SrLaZn10 (Pmmm) | r2SCAN | mean Bader charge on strontium atoms: 1.31 e | mean Bader charge on lanthanum atoms: 1.40 e | mean Bader charge on zinc atoms: -0.27 e
tetragonal Ba₄SiAs₄ (P4₂/nmc, No. 137) | r2SCAN+rVV10 | second-order elastic constant C11: 64.2 GPa | second-order elastic constant C12: 37.5 GPa | second-order elastic constant C13: 20.9 GPa | second-order elastic constant C33: 79.5 GPa | second-order elastic constant C44: 16.8 GPa | second-order elastic constant C66: 34.4 GPa